DFT results

We ran PET-OMat-S (machine-learned potential) on Nb2CrMn3Co6 (C2/m) (remark: without LO-TO splitting) and found that its top optical phonon is 273 cm⁻¹.
We ran PBEsol+DMFT on LaMn₂SiN (Cmcm) (uniaxial [100] strain of -1.5%) and found that its largest lasting moment of a d shell in the paramagnet is 3.518 μB and its largest instantaneous moment of a d shell is 3.733 μB.
When Mn₂NiGa₃ (P4/mmm) is calculated with PBEsol+SOC, the density of states within about 0.2 eV of the Fermi level is 0.475 states/eV per atom, the largest spin moment on one atom is 2.320 μB and the largest orbital moment on one atom, in size is 0.021 μB.
When Ta₅Fe (Cmmm) (ferromagnetic (001) sheets with alternating magnetization) is calculated with r²SCAN, the net moment is 0.00 μB per atom.
We ran r²SCAN on chromium(II) telluride (I-4m2) (remark: not the ground state) and found that its calculated band gap is 0.00 eV. Experimentally, CrTe (B8_1 (NiAs type), P63/mmc) has a band gap of 0 eV (metallic, no gap).
We ran PET-OMat-S (machine-learned potential) on β-TaNO (+2.25% shear, axes [001] and [010]) and found that its energy relative to the unstrained cell is 1.850 meV/atom and its shear stress is 2.375 GPa.
When ordered Cd₂Sn₀.₅Si₀.₅O₄ (P2/m) is calculated with HSE, the mean electron mass is 0.22 electron masses.
When Mn₆CN₂ (P-31m) (pressurized to 10 GPa) is calculated with GGA-PBEsol, the bulk modulus is 279 GPa.
When U₃Sb₄ (I-43d) ((111) plane strained biaxially by +1.6%) is calculated with GGA-PBEsol, the largest spin moment on one atom is 1.871 μB, the energy relative to the unstrained cell is 5.648 meV/atom and the mean in-plane stress, positive in tension is 2.184 GPa. Measurements on unstrained U3Sb4 (Th3P4 type, I-43d) find an ordered moment of 1.72 μB (for U, U1-4 sites, net moment along [001]).
When Ba₂BiI (R-3m) is calculated with r²SCAN, the bulk modulus is 21 GPa.
When Mn₂IrRu₂PtAl₂ (P-4m2) is calculated with GGA-PBEsol, the net moment is 0.88 μB per atom.
When ordered Sc₀.₂₅In₀.₂₅Al₀.₅N (P3m1) is calculated with r²SCAN, the hole mass (harmonic mean over directions) is 0.767 m_e.
When CH8N4O4S (P-1) is calculated with r2SCAN+D4 (remark: doubtful: it includes the strain energy of another functional's geometry), the energy of formation is -0.70 eV per atom.
When KIn₃I₄ (Cmmm) is calculated with GGA-PBEsol, the shear modulus (Hill average) is 6.54 GPa, the Young's modulus (Hill average) is 17.32 GPa, the Poisson's ratio (Hill average) is 0.325, the longitudinal speed of sound in a polycrystal is 2.351 km/s and the transverse speed of sound in a polycrystal is 1.197 km/s.
When CrGeF₄ (C2/c) is calculated with GGA-PBEsol (remark: not the ground state), the net moment is 0.67 μB per atom.
When niobium disulphide (R3m) is calculated with PET-OMAD-S (machine-learned potential) (remark: doubtful: it includes the strain energy of another functional's geometry), the energy of formation is -1.11 eV per atom. As measured, NbS2 (phase not stated) has a formation enthalpy of -356 kJ/mol (298.15 K).